{"formula": "gas-phase dissociative ionization e⁻ + ZnEt(NHtBu) → Zn(NHtBu)⁺ + C2H5 + 2 e⁻", "xc": "ωB97M-V//ωB97X-D3(BJ)", "remark": "not checked against measurements", "thermochemical threshold Eth(0 K) [eV]": 10.40}
{"formula": "the reaction Rh(CH2CHCH2)(CO)2* + O* → Rh(CH2CHCH)(CO)2* + OH* on Rh(211)", "xc": "harmonic transition-state theory on rev-vdW-DF2", "remark": "this method missed its lab check on barriers", "base-10 logarithm of the per-site forward rate constant in s⁻¹ at 200 °C and unit coverages": -1.3, "base-10 logarithm of the per-site forward rate constant in s⁻¹ at 300 °C and unit coverages": 1.2, "base-10 logarithm of the per-site forward rate constant in s⁻¹ at 400 °C and unit coverages": 3.0, "log10 kb (s⁻¹ per site, unit coverages) at 300 °C": -0.5}
{"formula": "the aqueous cleavage of the Si-N bond of SiF3-NHSiH3 (a cluster model of silicon nitride) by OH⁻ with N(CH3)4⁺", "case": "3 further explicit waters, etchant at 1 mol/L, its parts already together, associative path", "xc": "ωB97M-V/SMD//B3LYP-D4", "remark": "this method missed its lab check", "free energy of the product complex with respect to the isolated reactants at 25 °C [kJ/mol]": -102.8}
{"formula": "pristine amorphous HfO₂", "case": "MoOCl4 adsorbed, supercell area 1.19 nm², p_gas = 10 Pa", "xc": "transition-state theory on rev-vdW-DF2//r²SCAN+rVV10", "remark": "this method missed its lab check on desorption; one patch of a glass that a learned potential made; the adsorbed molecule has a nearly broken bond", "log10 θeq of the intact molecule at 250 °C, neglecting reactions": 0.0}
{"formula": "amorphous indium gallium zinc oxide with an atomic ratio of In:Ga:Zn = 3:1:2", "case": "In atom (with a share of the trapped electrons; neighbours O at 2.07, 2.22 and 2.39 Å; nearest metal Zn at 2.75 Å; 1.7 Å from the defect) at an O vacancy (charge 0; the missing O was bonded to 1 In, 2 Ga and 1 Zn; nearest metals In at 1.7 Å, Ga at 2.0 Å, Zn at 2.1 Å, Ga at 2.2 Å and In at 3.7 Å)", "xc": "LAK ΔSCF on r²SCAN geometries", "remark": "not checked against measurements; a learned potential made the glass; it may ionize in a larger cell", "In 3d core-level shift (CLS) from the mean In binding energy in the pristine film [eV]": -0.66}
{"formula": "clean Ru(0001) surface", "case": "reaction C2H5S* + H2O → EtSH + OH* at a full inhibitor layer of ethanethiol (bound by EtSH → C2H5S* + ½ H2; 6.3 per nm²), supercell area 1.57 nm², p_gas = 10 Pa", "xc": "transition-state theory on rev-vdW-DF2//r²SCAN+rVV10", "remark": "r2SCAN+rVV10 missed its lab check on layers' densities and losses; no saddle was found; the loss may only thin the layer", "log10(net TOF / s⁻¹) at 150 °C, without competing reactions": -8.9, "log10(net TOF / s⁻¹) at 250 °C, without competing reactions": -7.0, "log10(net TOF / s⁻¹) at 350 °C, without competing reactions": -5.6, "log10(net TOF / s⁻¹) at 450 °C, without competing reactions": -4.6}
{"formula": "the gas-phase dissociative ionization e⁻ + AlMeBr2 → AlBr2 + CH3⁺ + 2 e⁻", "xc": "CCSD(T)//ωB97X-D3(BJ)", "remark": "not checked against measurements", "thermochemical threshold Eth(0 K) [eV]": 13.32}
{"formula": "quartz (silica)", "sg": "P3₂21", "case": "interstitial H paired with substitutional Al on the Si site, charge +1, spin 1/2, about C1 symmetry, nucleus: Si with 4 O at 1.60 to 1.61 Å, 3.66 Å from the atom with the most spin", "xc": "DD-PBE0 on HSE06 geometries", "remark": "HSE06, which gave the structure, may spread the hole too far", "site spin magnetisation (Voronoi-cell integration) [electrons]": -0.001}
{"formula": "4H-silicon carbide", "case": "silicon–carbon divacancy, 4H polytype, charge 0, spin 1, on the hexagonal site of Si and the quasi-cubic site of C, about Cs symmetry, nucleus: Si with 4 C at 1.83 to 1.90 Å, 1.83 Å from the atom with the most spin", "xc": "PBEsol on HSE06 geometries", "remark": "the ground state is unsure; the isotropic part lacks core polarization", "Fermi-contact hyperfine coupling a for silicon-29 [MHz]": 7.77, "anisotropic ²⁹Si hyperfine constant b (A∥ = a + 2b) [MHz]": -0.41}
{"formula": "rupture of the Si–N linkage of the Si(NH₂)₂-NH moiety in a ring-shaped silicon nitride model cluster, Si(NH₂)₂NH(SiH₂NH), by HF in water", "case": "1 M etchant, 3 more waters treated explicitly, associative channel", "xc": "LC-ωPBE-D3(BJ)/SMD//B3LYP-D4", "remark": "this method missed its lab check", "free energy of the product complex with respect to the isolated reactants at 25 °C [kJ/mol]": -144.3}
{"formula": "single Zr-for-Cl substitution in a free-standing monolayer of beta-ZrNCl", "xc": "r²SCAN+rVV10", "remark": "a shallow level, mostly set by the cell's size; depends on the cell's size; such values missed their lab check", "charge-state transition level (0/+) referenced to the VBM [eV]": 1.85, "charge-state transition level (0/+) under the CBM [eV]": 0.34, "ε(+1/0) − E_vac [eV]": -5.10}
{"formula": "gaseous GaMe2(CH2Ph)", "case": "name: (benzyl)dimethylgallium", "xc": "ωB97X-D3(BJ)", "ZPE [eV]": 5.192}
{"formula": "gas-phase dissociative ionization e⁻ + n-C5H12 → nPr + C2H5⁺ + 2 e⁻", "case": "parent molecule: pentane", "xc": "CCSD(T)//ωB97X-D3(BJ)", "thermochemical threshold Eth(0 K) [eV]": 11.82}
{"formula": "non-crystalline Ga-Zn oxide of metal composition Ga:Zn = 5:1", "case": "Ga atom (bonded to 4 O at 1.82 to 1.91 Å), pristine, quenched model 2", "xc": "LAK on r²SCAN geometries", "remark": "such values missed their lab check; a learned potential made the glass", "nuclear quadrupole coupling constant C_Q of ⁷¹Ga [MHz]": -18.3}
{"formula": "the reaction Mo(N(CH3)2)3* → Mo(N(CH3)2)2* + N(CH3)2* on Mo/N-terminated β-Mo2N(001)", "xc": "harmonic transition-state theory on RPBE//rev-vdW-DF2", "remark": "the program warned about an electronic state", "log10(k1/s⁻¹), forward step, T = 200 °C": 4.6, "log10(k1/s⁻¹), forward step, T = 300 °C": 6.1, "log10(k1/s⁻¹), forward step, T = 400 °C": 7.2, "log10 kb (s⁻¹ per site, unit coverages) at 300 °C": 9.6}
{"formula": "gas-phase reaction HfCl3(NiPr2) → HfCl3 + NiPr2", "xc": "a collision-limit estimate on ωB97M-V//PBE0-D3(BJ)", "remark": "not checked against measurements", "upper limit of log10 k∞ (k∞ in s⁻¹) at 200 °C": -24.9, "upper limit of log10 k∞ (k∞ in s⁻¹) at 300 °C": -17.1, "upper limit of log10 k∞ (k∞ in s⁻¹) at 400 °C": -11.6}